Calculations on the (103) surface of ZnBe3O4 [I-42m] (ending in half a plane of O over Be, from the bulk band edges) with r2SCAN yield an electron affinity (EA) of 2.03 eV.

Calculations on a (01-15)-oriented surface of Ca$_{4}$GeSi [R-3m] (terminated by Ca over Si, from the bulk band edges) with HSE06 yield an electron affinity (EA) of 2.70 eV.

With r2SCAN, we obtain for Pt$_{2}$CaO$_{4}$ [P4$_{2}$/mmc] a cell volume per atom of 13.2 Å³ per atom.

Calculations on Al on Ge's site in BaAl2Ge2O8 [C2/c] (site 8f at 0.14 0.07 0.89) with r2SCAN with HSE06 band edges (remark: further charges may be stable) yield a trap level E$_{t}$ − E$_{v}$ (1-/0) of 1.70 eV and a trap depth E$_{c}$ − E$_{t}$ (1-/0) of 4.23 eV.

With r2SCAN+rVV10 with HSE06 band edges, we obtain for S vacancy in Cs3Pr2PmS6 [C2/m] (site 4i at 0.23 0 0.69, in the growth that favours it most) (remark: further charges may be stable) an E$_{form}$ (E$_{F}$ at midgap) of -0.53 eV.

Calculations on a (101)-oriented surface of PdBaGe$_{3}$ [I4mm] (terminated by Ge over Pd and, on the other side, terminated by Ba over Ge and Ge) with r2SCAN yield an average surface energy of 0.91 J m⁻² and a mean tensile surface stress τ (in-plane average) of 1.3 N/m.

With r2SCAN, we obtain for a (101)-oriented surface of tetragonal yttrium phosphate (terminated by Y over 2 O) a surface formation energy of 1.30 J m⁻².

Calculations on the (010) surface of CaGa2S4 [Fddd] (ending in S over Ga, from the bulk band edges) with HSE06 yield an ionization energy of 7.22 eV.